When Co2Ni5Ga4Sb4 (R-3m) is calculated with r2SCAN, the volume is 15.1 Å³/atom.